Simulation summary

| Formula | Symmetry | System | Functional | Remark | Result |
|---|---|---|---|---|---|
| CuSnO<sub>2</sub> | P4mm, tetragonal | free-standing 2D crystal, 4L | rev-vdW-DF2 | doubtful | density of states within about 0.2 eV of the Fermi level 0.322 states/eV per atom |
| hcp Ge | - | - | PW91 | - | density of states within about 0.2 eV of the Fermi level 0.417 states/eV per atom; mean Fermi velocity 14.70 10⁵ m/s |
| AgCuAl<sub>2</sub> | Pmmm, orthorhombic | - | GGA-PBEsol | - | density of states within about 0.2 eV of the Fermi level 0.283 states/eV per atom; mean Fermi velocity 10.46 10⁵ m/s |
| NbZn<sub>3</sub> | - | (111)-oriented slab, thickness ~9 Å, Ag replacing the outermost Zn atoms | LDA | - | density of states within about 0.2 eV of the Fermi level 0.817 states/eV per atom |
| alpha-Ta | - | (111)-oriented surface, 22.0 Å thick film | GGA-PBE | - | density of states within about 0.2 eV of the Fermi level 1.305 states/eV per atom |
| RuIr | - | (110) film, about 8 Å thick ({100} on the underlying cubic axes), with Ag for the outermost Ir | LDA | - | density of states within about 0.2 eV of the Fermi level 1.223 states/eV per atom |
| BeGeAs<sub>2</sub> | R3m, rhombohedral | - | SCAN | - | density of states within about 0.2 eV of the Fermi level 0.032 states/eV per atom |
| 1T-Nb<sub>2</sub>CS<sub>2</sub> | - | - | GGA-PBE | - | density of states within about 0.2 eV of the Fermi level 0.265 states/eV per atom |
| C49 TiSi2 | Cmcm | (001) surface, 5.3 Å film | r²SCAN | - | density of states within about 0.2 eV of the Fermi level 0.421 states/eV per atom |
| LaFeSi | P4/nmm, tetragonal | (100)-oriented surface, 12.1 Å thick film | PW91 | doubtful | density of states within about 0.2 eV of the Fermi level 1.169 states/eV per atom |
| Ag<sub>3</sub>Sn | - | (100)-oriented slab, thickness ~7 Å, Ni replacing the outermost Ag atoms | LDA | doubtful | density of states within about 0.2 eV of the Fermi level 0.728 states/eV per atom |
| PtPdGe<sub>2</sub> | Pmc2<sub>1</sub>, orthorhombic | (010)-oriented surface, 6.3 Å thick film | GGA-PBE | - | density of states within about 0.2 eV of the Fermi level 0.519 states/eV per atom |